Simulation summary

| compound | symmetry | theory | result |
|---|---|---|---|
| orthorhombic thorium tin carbide Th₃SnC | #63 | r²SCAN | interband ε2 (3 eV) 13; interband ε2 (5 eV) 6.6 |
| triclinic Li₃Co₃(PO₄)₄ | #1 | r²SCAN+U | effective density of valence states at 300 K 4.7e+20 per cm³; distance to the next valence band of its spin 0.09 eV; distance to the valence top of the other spin 0.03 eV |